{"formula": "BiScCr₂O₆", "sg": "No. 146", "xc": "r²SCAN+U", "average net Bader charge per Bi atom [e]": 1.98, "average net Bader charge per Sc atom [e]": 2.10, "average net Bader charge per Cr atom [e]": 1.86, "average net Bader charge per O atom [e]": -1.30}
{"formula": "Rh₅Pt₆In", "sg": "No. 65", "xc": "r²SCAN", "Drude plasma frequency [eV]": 4.74, "Fermi velocity v_F (rms) [×10⁵ m/s]": 3.20, "product of electrical resistivity ρ and carrier mean free path λ [×10⁻¹⁶ Ω m²]": 8.13, "lowest Drude plasma frequency [eV]": 4.56, "ω_p,max [eV]": 5.07, "resistivity × MFP along the best axis [×10⁻¹⁶ Ω m²]": 7.61}
{"formula": "ZnInAl", "sg": "No. 11", "xc": "r²SCAN", "Drude plasma frequency [eV]": 7.23, "Fermi velocity v_F (rms) [×10⁵ m/s]": 11.3, "product of electrical resistivity ρ and carrier mean free path λ [×10⁻¹⁶ Ω m²]": 11.3, "lowest Drude plasma frequency [eV]": 6.01, "ω_p,max [eV]": 8.09, "resistivity × MFP along the best axis [×10⁻¹⁶ Ω m²]": 9.31}
{"formula": "Hf₆Ge₂B", "sg": "No. 189", "xc": "r²SCAN", "⟨V_Bader⟩(Hf) [Å^3]": 16.8, "⟨V_Bader⟩(Ge) [Å^3]": 23.6, "⟨V_Bader⟩(B) [Å^3]": 16.0}